Calculated properties

Within HSE06 + transition-state theory with a kT/h prefactor, missing O atom near the interface of amorphous HfO2 with amorphous InGaZn4O7 (6.7 Å into the amorphous InGaZn4O7 from interface 1, total charge +2, reaction: H in the O vacancy + H on a nearby anion → the vacancy + H2) (remark: one path at one site in one model; not checked against measurements) is found to have a decadic logarithm of the ZPVE-corrected rate constant of the reverse reaction in s⁻¹ at 125 °C of 8.1 and a decadic logarithm of the ZPVE-corrected rate constant of the reverse reaction in s⁻¹ at 400 °C of 10.3.
Within HSE06 + transition-state theory with a kT/h prefactor, a Ga dangling bond backed by two As atoms and one O atom near the Al2O3 interface with the cation-terminated (001) face of In0.5Ga0.5As (0.5 Å into the In0.5Ga0.5As from interface 2, the lower cation-terminated (001) face of In0.5Ga0.5As against Al2O3, total charge +1, reaction: Ga-H → bare Ga + H in a nearby bond) (remark: one path at one site in one model; the bonds that change differ from those named; an end point may not be fully relaxed; the products have a lower arrangement; not checked against measurements) is found to have a decadic logarithm of the ZPVE-corrected rate constant of the reverse reaction in s⁻¹ at 125 °C of 10.1 and a decadic logarithm of the ZPVE-corrected rate constant of the reverse reaction in s⁻¹ at 400 °C of 11.5.